Compound  Space group  Theory  Result  measured
KBC4N4  I41/a  r2SCAN+rVV10  ΔH_f 0.0 eV atom⁻¹  -
AgNbO3  Ima2, #46  r2SCAN meta-GGA  density 6.74 g/cc; energy above the lowest-energy combination of other phases 17 meV per atom; atomisation energy per atom 5.64 eV atom⁻¹  AgNbO3 (phase not stated): density = 6.8 g/cm³ (theoretical (X-ray) density)